{"compound": "orthorhombic MgGaF₅", "space_group": "C222₁, no. 20", "system": "gap: G0W0, wavelength: 157, thickness: 500", "method": "r2SCAN with independent particles and G0W0's gap, at long wavelengths", "n(0) (IPA)": 1.39, "long-wavelength birefringence in the independent-particle approximation": 0.006}
{"compound": "rhombohedral CaVO₂", "space_group": "R3̄m, no. 166", "system": "gap: HSE06, wavelength: 589, thickness: 500", "method": "r2SCAN+U with independent particles and HSE06's gap, at long wavelengths", "n(0) (IPA)": 2.13, "long-wavelength birefringence in the independent-particle approximation": 0.083}
{"compound": "tetragonal La₂O₂Te", "space_group": "I4/mmm, no. 139", "system": "gap: HSE06, wavelength: 589, thickness: 500", "method": "r2SCAN with independent particles and HSE06's gap, at long wavelengths", "n(0) (IPA)": 2.44, "long-wavelength birefringence in the independent-particle approximation": 0.136}
{"compound": "Sr2AlO3F", "space_group": "P4/nmm", "system": "gap: HSE06, wavelength: 589, thickness: 500", "method": "r2SCAN with independent particles and HSE06's gap, at long wavelengths", "n(0) (IPA)": 1.73, "long-wavelength birefringence in the independent-particle approximation": 0.018}